Computed values

crystal & symmetry & system & method & V/N [Å³/atom] \\
\hline
NaBaHgBi & F-43m & +1.5% biaxial strain in the (111) plane & PBEsol & 32.9 \\